In experiments on Eu (Im-3m), the longitudinal speed of sound is 1.931 km/s (293 K), the transverse speed of sound is 1.237 km/s (293 K) and the Debye temperature is 107 K. In experiments on Eu (bcc, Im-3m), the Poisson's ratio is 0.152. We ran SevenNet-l3i5 (machine-learned potential) on Eu (europium) (P63/mmc) and found that its stiffness matrix element C44 is 6.38 GPa, its isotropic Poisson ratio (VRH) is 0.321, its isotropic aggregate VP is 2.027 km/s, its polycrystalline shear wave velocity is 1.041 km/s and its θD from elastic constants is 98.80 K.

When TiSeO (P31) is calculated with PET-MAD-S 1.6 (machine-learned potential), the stiffness matrix element C44 is 11.17 GPa, the isotropic Poisson ratio (VRH) is 0.213, the isotropic aggregate VP is 2.932 km/s, the polycrystalline shear wave velocity is 1.772 km/s and the θD from elastic constants is 201.2 K.

When AgZnVO4 (I-4) is calculated with CHGNet 0.3.0 (machine-learned potential), the stiffness matrix element C44 is 2.55 GPa, the isotropic Poisson ratio (VRH) is 0.452, the isotropic aggregate VP is 3.510 km/s, the polycrystalline shear wave velocity is 1.036 km/s and the θD from elastic constants is 139.2 K.

We ran SevenNet-l3i5 (machine-learned potential) on Hf3Ta2VN6 (P3m1) and found that its stiffness matrix element C44 is 111.2 GPa, its isotropic Poisson ratio (VRH) is 0.311, its isotropic aggregate VP is 5.863 km/s, its polycrystalline shear wave velocity is 3.068 km/s and its θD from elastic constants is 460.7 K.

We ran PET-MAD-S 1.6 (machine-learned potential) on Zn2Hg2SSe3 (P3m1) and found that its stiffness matrix element C44 is 17.14 GPa, its isotropic Poisson ratio (VRH) is 0.338, its isotropic aggregate VP is 3.504 km/s, its polycrystalline shear wave velocity is 1.732 km/s and its θD from elastic constants is 197.4 K.

We ran PET-OMAD-S+D3(BJ) (machine-learned potential) on As2S2Se (R3m) and found that its stiffness matrix element C44 is 33.30 GPa and its isotropic Poisson ratio (VRH) is 0.270.

We ran PET-OMat-S (machine-learned potential) on Hf5W4 (P-3m1) and found that its stiffness matrix element C44 is 34.21 GPa, its isotropic Poisson ratio (VRH) is 0.367, its isotropic aggregate VP is 3.588 km/s, its polycrystalline shear wave velocity is 1.642 km/s and its θD from elastic constants is 205.9 K.

We ran SevenNet-0 (machine-learned potential) on SrCuBr4 (I4/mcm) and found that its stiffness matrix element C44 is 2.78 GPa, its isotropic Poisson ratio (VRH) is 0.390, its isotropic aggregate VP is 2.817 km/s, its polycrystalline shear wave velocity is 1.198 km/s and its θD from elastic constants is 129.1 K.

When Mn2Fe3Co3 (R-3m) is calculated with MEAM (force field), the stiffness matrix element C44 is 46.22 GPa, the isotropic Poisson ratio (VRH) is 0.357, the isotropic aggregate VP is 5.560 km/s, the polycrystalline shear wave velocity is 2.620 km/s and the θD from elastic constants is 387.7 K.

When Rh5GaP (P4/mmm) is calculated with MACE-MPA-0 (machine-learned potential), the stiffness matrix element C44 is 75.78 GPa, the isotropic Poisson ratio (VRH) is 0.337, the isotropic aggregate VP is 5.658 km/s, the polycrystalline shear wave velocity is 2.804 km/s and the θD from elastic constants is 386.6 K.

When HfMnIr2Co2Ga2 (P-4m2) is calculated with PET-OMat-S (machine-learned potential), the stiffness matrix element C44 is 101.6 GPa, the isotropic Poisson ratio (VRH) is 0.348, the isotropic aggregate VP is 4.591 km/s, the polycrystalline shear wave velocity is 2.216 km/s and the θD from elastic constants is 307.5 K.

When BaZnBiH (P3m1) is calculated with PET-OMat-S (machine-learned potential), the stiffness matrix element C44 is 24.76 GPa, the isotropic Poisson ratio (VRH) is 0.228, the isotropic aggregate VP is 3.125 km/s, the polycrystalline shear wave velocity is 1.854 km/s and the θD from elastic constants is 208.3 K.

We ran MACE-MPA-0 (machine-learned potential) on Ti2NiAl3 (R-3m) and found that its stiffness matrix element C44 is 76.28 GPa, its isotropic Poisson ratio (VRH) is 0.250, its isotropic aggregate VP is 7.281 km/s, its polycrystalline shear wave velocity is 4.202 km/s and its θD from elastic constants is 565.6 K.

We ran DFT-PBEsol on In2PSb (P3m1) and found that its stiffness matrix element C44 is 19.36 GPa, its isotropic Poisson ratio (VRH) is 0.306, its empirical Vickers hardness estimate is 3.449 GPa, its isotropic aggregate VP is 3.917 km/s, its polycrystalline shear wave velocity is 2.071 km/s and its θD from elastic constants is 222.3 K.

We ran PET-MAD-S 1.6 (machine-learned potential) on In7Bi3As2Sb2 (R3m) and found that its stiffness matrix element C44 is 18.24 GPa, its isotropic Poisson ratio (VRH) is 0.292, its isotropic aggregate VP is 3.309 km/s, its polycrystalline shear wave velocity is 1.792 km/s and its θD from elastic constants is 183.1 K.

We ran MACE-MPA-0 (machine-learned potential) on Hf2FeNi9 (P4/mmm) and found that its stiffness matrix element C44 is 113.2 GPa, its isotropic Poisson ratio (VRH) is 0.287, its isotropic aggregate VP is 5.451 km/s, its polycrystalline shear wave velocity is 2.980 km/s and its θD from elastic constants is 427.5 K.